{"formula": "ordered Sn0.1Si0.4Ge0.5", "sg": "Cm", "case": "neutral V_Ge defect (site 5 of 5), 30-atom supercell", "xc": "PBE", "mean outward NN displacement Δr around the defect [Å]": -0.489, "maximum host-atom displacement Δr_max [Å]": 1.985}
{"formula": "TaNb2N3", "sg": "Amm2", "case": "neutral N vacancy (next to 2 Nb and 4 Ta), 30-atom cell", "xc": "PBEsol", "mean outward NN displacement Δr around the defect [Å]": 0.012, "maximum host-atom displacement Δr_max [Å]": 0.017}